First-principles data

We ran PBEsol ΔSCF on r2SCAN+rVV10 geometries on a C atom (in C2H4O2; bonded to 2 O and C, and to C of the surface) of reacted acetic acid (turned into C3H7O2 (with CH3 from the slab, on Si)) on non-crystalline SiO2 carrying 4.1 Si-CH3 terminations per nm² of surface (surface coverage 0.69 nm⁻²) (remark: not checked against measurements; one small patch, and a learned potential made the glass; other products may be lower) and found that its core-level C 1s binding-energy shift (relative to C bonded to 2 O and C in gaseous AcOH) is -2.38 eV.
When a C atom (in C3H7Cl2Si; bonded to 3 H and C) of reacted Si(nPr)Cl3 (split into C3H7Cl2Si (on Ru) and Cl (on Ru)) on clean Ru(0001) (surface coverage 0.99 nm⁻²) is calculated with PBEsol ΔSCF on r2SCAN+rVV10 geometries (remark: not checked against measurements; other products may be lower; the hole is probably overscreened in this small cell; a charge-transfer final state, so the main line may lie higher), the core-level C 1s binding-energy shift (relative to C bonded to 3 H and C in gaseous Si(nPr)Cl3, after adding the adsorbate-free surface's work function) is -0.81 eV.
When a C atom (bonded to 3 H and In, and to Al of the surface) of intact adsorbed InMe3 on a-Al2O3 with F coverage of 7.2 nm⁻² (surface coverage 0.90 nm⁻²) is calculated with PBEsol ΔSCF on r2SCAN+rVV10 geometries (remark: not checked against measurements; one small patch, and a learned potential made the glass; the surface is metastable, as it has a lower form; at best metastable, as a reacted form is lower; a bond of the surface opens), the core-level C 1s binding-energy shift (relative to C bonded to 3 H and In in gaseous InMe3) is 0.98 eV.
We ran HSE06 ΔSCF on r2SCAN+rVV10 geometries on a C atom (in C2H5S; bonded to 2 H, C and S) of reacted EtSH (split into C2H5S (on Ga) and H (on N)) on bare GaN(10-10) (coverage 1.01 per nm²) (remark: not checked against measurements; other products may be lower) and found that its core-level C 1s binding-energy shift (relative to C bonded to 2 H, C and S in gaseous EtSH) is -1.79 eV.
We ran PBEsol ΔSCF on r2SCAN+rVV10 geometries on a C atom (in C2F3O2; bonded to 2 O and C) of reacted CF3COOH (split into C2F3O2 (on Ti) and H (on N)) on bare TiN(100) (coverage 0.86 per nm²) (remark: not checked against measurements; other products may be lower) and found that its core-level C 1s binding-energy shift (relative to C bonded to 2 O and C in gaseous CF3COOH, after adding the adsorbate-free surface's work function) is -5.75 eV.
We ran PBEsol ΔSCF on r2SCAN geometries on the H_i–C_N complex in c-boron nitride (charge 0, atom: C with 1 H at 1.07 Å and 4 B at 1.56 to 1.69 Å, part of the defect) (remark: such values missed their lab check) and found that its core-level C 1s binding-energy shift (relative to C on N's site at charge -1) is 2.78 eV.
We ran r2SCAN ΔSCF on r2SCAN+rVV10 geometries on a C atom (bonded to H, 2 C and Ru; one of 9 alike) of intact adsorbed RuCp2 on adsorbate-free Si(100) with buckled Si-Si dimers in a p(2×2) arrangement (surface coverage 0.85 nm⁻²) (remark: not checked against measurements; partly dissociated, with a bond stretched by over 18%) and found that its core-level C 1s binding-energy shift (relative to C bonded to H, 2 C and Ru in gaseous RuCp2) is -0.05 eV, its initial-state part of the C 1s shift (relative to C bonded to H, 2 C and Ru in gaseous RuCp2) is 1.54 eV and its final-state (screening) part of the C 1s shift (relative to C bonded to H, 2 C and Ru in gaseous RuCp2) is -1.59 eV.
We ran PBEsol ΔSCF on r2SCAN+rVV10 geometries on a C atom (bonded to O and Co, and to Si and Ti of the surface) of intact adsorbed CoCp(CO)2 on clean (001)-oriented C54 TiSi2 surface (surface coverage 0.64 nm⁻²) (remark: not checked against measurements; the thin slab distorts; the surface is metastable, as it has a lower form; at best metastable, as a reacted form is lower; a bond of the surface opens) and found that its core-level C 1s binding-energy shift (relative to C bonded to O and Co in gaseous CoCp(CO)2, after adding the adsorbate-free surface's work function) is -3.71 eV.
When a C atom (bonded to 3 F and C) of intact adsorbed CF3COOH on clean Rh(111) (surface coverage 1.01 nm⁻²) is calculated with RPBE ΔSCF on r2SCAN+rVV10 geometries (remark: not checked against measurements), the core-level C 1s binding-energy shift (relative to C bonded to 3 F and C in gaseous CF3COOH, after adding the adsorbate-free surface's work function) is -2.92 eV.
When a C atom (in C4H9S; bonded to 3 H and C) of reacted BuSH (split into C4H9S (on Co) and H (on Co)) on clean Co(0001) (surface coverage 1.19 nm⁻²) is calculated with r2SCAN ΔSCF on r2SCAN+rVV10 geometries (remark: not checked against measurements; other products may be lower; the hole is probably overscreened in this small cell), the core-level C 1s binding-energy shift (relative to C bonded to 3 H and C in gaseous BuSH, after adding the adsorbate-free surface's work function) is -1.11 eV and the final-state (screening) part of the C 1s shift (relative to C bonded to 3 H and C in gaseous BuSH, after adding the adsorbate-free surface's work function) is -1.82 eV.
We ran r2SCAN ΔSCF on r2SCAN+rVV10 geometries on a C atom (in C3H9Si; bonded to 3 H and Si; one of 3 alike) of reacted SiMe3Cl (split into C3H9Si (on O) and Cl (on Ir)) on (111) surface of iridium with 25% of its fcc hollows occupied by oxygen in a 2×2 superstructure (surface coverage 0.98 nm⁻²) (remark: not checked against measurements; other products may be lower) and found that its core-level C 1s binding-energy shift (relative to C bonded to 3 H and Si in gaseous SiMe3Cl, after adding the adsorbate-free surface's work function) is -1.12 eV, its initial-state part of the C 1s shift (relative to C bonded to 3 H and Si in gaseous SiMe3Cl, after adding the adsorbate-free surface's work function) is 0.49 eV and its final-state (screening) part of the C 1s shift (relative to C bonded to 3 H and Si in gaseous SiMe3Cl, after adding the adsorbate-free surface's work function) is -1.61 eV.
We ran PBEsol ΔSCF on r2SCAN+rVV10 geometries on a C atom (in C6H18HfN3; bonded to 3 H and N; one of 6 alike) of the adsorbed product of the step S-H* + Hf(NMe2)4 → S-Hf(NMe2)3* + HNMe2 on zinc-blende ZnS(110), with one H2S for each top Zn, a third of them split into SH and H (surface coverage 0.82 nm⁻²) (remark: not checked against measurements; the surface is metastable, as it has a lower form; the product may have lower forms) and found that its core-level C 1s binding-energy shift (relative to C bonded to 3 H and N in gaseous Hf(NMe2)4) is -0.75 eV.
When a C atom (in C5HF6O2, which has no bond to the surface; bonded to 3 F and C; one of 2 alike) of reacted hexafluoroacetylacetone (enol) (split into C5HF6O2 (with no bond to the surface) and H (on N)) on amorphous Si3N4 with areal densities of 4.3 × 10¹⁴ NH2/cm² and 4.3 × 10¹⁴ NH/cm² (surface coverage 0.86 nm⁻²) is calculated with HSE06 ΔSCF on r2SCAN+rVV10 geometries (remark: not checked against measurements; one small patch, and a learned potential made the glass; the surface is metastable, as it has a lower form; other products may be lower), the core-level C 1s binding-energy shift (relative to C bonded to 3 F and C in gaseous Hhfac, 1.32, 1.34, 1.35 and 1.54 Å from its heavy neighbours) is -2.68 eV.
When a C atom (bonded to 1 F at 1.43 Å and 3 Si at 1.89 Å; bonded to the added F; 0.8 Å into the 4H-SiC from the interface at the C face (000-1) of 4H-SiC) at a C dangling bond (backed by three Si) with added F (charge 0; at the interface at the C face (000-1) of 4H-SiC) in a stack of SiO2 on the {0001} faces of 4H-SiC (structural model 3) is calculated with HSE06 ΔSCF (remark: atoms' shifts narrowly missed their lab check; one small model of the interface), the core-level C 1s binding-energy shift (relative to the mean line inside the 4H-SiC without the defect) is 2.09 eV.
When a C atom (in C11H22HfN3; bonded to 3 H and N; one of 6 alike) of reacted HfCp(NMe2)3 (split into C11H22HfN3 (on Al and Ru) and H (on Ru)) on bare RuAl(110) (coverage 1.00 per nm²) is calculated with r2SCAN ΔSCF on r2SCAN+rVV10 geometries (remark: not checked against measurements; other products may be lower), the core-level C 1s binding-energy shift (relative to C bonded to 3 H and N in gaseous HfCp(NMe2)3, after adding the adsorbate-free surface's work function) is -0.78 eV, the initial-state part of the C 1s shift (relative to C bonded to 3 H and N in gaseous HfCp(NMe2)3, after adding the adsorbate-free surface's work function) is 1.24 eV and the final-state (screening) part of the C 1s shift (relative to C bonded to 3 H and N in gaseous HfCp(NMe2)3, after adding the adsorbate-free surface's work function) is -2.02 eV.
We ran PBEsol ΔSCF on r2SCAN+rVV10 geometries on a C atom (bonded to 3 H and C; one of 4 alike) of intact adsorbed Zr(NEtMe)4 on CoSi2(111) (bare, Si-Co-Si termination) (surface coverage 0.91 nm⁻²) (remark: not checked against measurements) and found that its core-level C 1s binding-energy shift (relative to C bonded to 3 H and C in gaseous Zr(NEtMe)4, after adding the adsorbate-free surface's work function) is 0.18 eV.
We ran r2SCAN ΔSCF on r2SCAN+rVV10 geometries on a C atom (bonded to O and Mo; one of 5 alike) of intact adsorbed Mo(CO)6 on clean m-ZrO2(-111) (surface coverage 0.75 nm⁻²) (remark: not checked against measurements) and found that its core-level C 1s binding-energy shift (relative to C bonded to O and Mo in gaseous hexacarbonylmolybdenum) is -1.43 eV, its initial-state part of the C 1s shift (relative to C bonded to O and Mo in gaseous hexacarbonylmolybdenum) is -0.48 eV and its final-state (screening) part of the C 1s shift (relative to C bonded to O and Mo in gaseous hexacarbonylmolybdenum) is -0.95 eV.
When a C atom (in C3H9Si; bonded to 3 H and Si; one of 3 alike) of the adsorbed product of the step O-H* + SiMe3(NMe2) → O-SiMe3* + HNMe2 on Ge(100)-(2×1), with one OH and one H on each dimer, and every OH on the same side of the row (coverage 0.78 per nm²) is calculated with HSE06 ΔSCF on r2SCAN+rVV10 geometries (remark: not checked against measurements; the product may have lower forms), the core-level C 1s binding-energy shift (relative to C bonded to 3 H and Si in gaseous SiMe3(NMe2)) is -1.17 eV.
We ran PBEsol ΔSCF on r2SCAN+rVV10 geometries on a C atom (bonded to 3 H and C) of intact adsorbed EtSH on bare GaAs(110) (coverage 0.74 per nm²) (remark: not checked against measurements) and found that its core-level C 1s binding-energy shift (relative to C bonded to 3 H and C in gaseous EtSH) is -0.62 eV.
We ran PBEsol ΔSCF on r2SCAN+rVV10 geometries on a C atom (in C8H23N4Ti; bonded to 3 H and N; one of 6 alike) of reacted Ti(NMe2)4 (split into C8H23N4Ti (on W) and H (on W)) on clean W(110) (surface coverage 0.88 nm⁻²) (remark: not checked against measurements; other products may be lower; the hole is probably overscreened in this small cell; a charge-transfer final state, so the main line may lie higher) and found that its core-level C 1s binding-energy shift (relative to C bonded to 3 H and N in gaseous Ti(NMe2)4, after adding the adsorbate-free surface's work function) is 0.54 eV.
We ran r2SCAN ΔSCF on the V_C–O_C complex in 4H-silicon carbide in P6_3mc (4H polytype, charge +2, on the C site with 4 Si at 1.89 Å and the C site with 4 Si at 1.88 to 1.90 Å, atom: C with 4 Si at 1.85 to 1.92 Å, 3.0 Å from the defect) (remark: such values missed their lab check) and found that its core-level C 1s binding-energy shift (relative to the same site in the perfect crystal) is 1.06 eV, its core-level C 1s binding-energy shift (relative to the mean over C's sites in the perfect crystal) is 1.03 eV, its initial-state part of the C 1s shift (relative to the same site in the perfect crystal) is 1.15 eV and its final-state (screening) part of the C 1s shift (relative to the same site in the perfect crystal) is -0.09 eV.
When a C_O center in rutile tin dioxide (charge +4, atom: C with 3 O at 1.43 to 1.45 Å and 1 Sn at 2.35 Å, part of the defect) is calculated with HSE06 ΔSCF on r2SCAN geometries (remark: such values missed their lab check; metastable, as the same atoms form a lower defect; a lower, rearranged state exists), the core-level C 1s binding-energy shift (relative to C on O's site at charge +2) is 1.02 eV.
When a C atom (in C2H5Zn; bonded to 2 H, C and Zn) of reacted ZnEt2 (split into C2H5Zn (on Al) and C2H5 (on Al)) on bare Al(111) (coverage 0.91 per nm²) is calculated with RPBE ΔSCF on r2SCAN+rVV10 geometries (remark: not checked against measurements; other products may be lower), the core-level C 1s binding-energy shift (relative to C bonded to 2 H, C and Zn in gaseous ZnEt2, after adding the adsorbate-free surface's work function) is -2.04 eV.
When a C atom (bonded to 2 C and F) of intact adsorbed hexafluorobutadiene on hydroxylated monoclinic HfO2 (-111) facet with 2.3 terminal OH and 2.3 μ-OH groups per nm² (surface coverage 0.76 nm⁻²) is calculated with HSE06 ΔSCF on r2SCAN+rVV10 geometries (remark: not checked against measurements; a bond of the surface opens), the core-level C 1s binding-energy shift (relative to C bonded to 2 C and F in gaseous C4F6) is -1.90 eV.
We ran RPBE ΔSCF on r2SCAN+rVV10 geometries on a C atom (bonded to 3 H and Zn) of intact adsorbed ZnMe2 on pristine (010) facet of Pnma NiSi (smallest lattice constant b) (surface coverage 0.89 nm⁻²) (remark: not checked against measurements; the thin slab distorts; the surface is metastable, as it has a lower form; at best metastable, as a reacted form is lower) and found that its core-level C 1s binding-energy shift (relative to C bonded to 3 H and Zn in gaseous ZnMe2, after adding the adsorbate-free surface's work function) is -2.20 eV.
When a C atom (bonded to O and 2 C, and to Mo of the surface; C-O 1.46 Å, C-C 1.47 to 1.50 Å, C-surface Mo 2.16 Å) of intact adsorbed hexafluoroacetylacetone (enol) on bare Mo(110) (coverage 0.89 per nm²) is calculated with RPBE ΔSCF on r2SCAN+rVV10 geometries (remark: not checked against measurements), the core-level C 1s binding-energy shift (relative to C bonded to O and 2 C in gaseous Hhfac, 1.31, 1.36 and 1.52 Å from its heavy neighbours, after adding the adsorbate-free surface's work function) is -3.57 eV.